Computed values

Sr5MgNb36O96 [#5] | r²SCAN | net moment: 0.0 μB/atom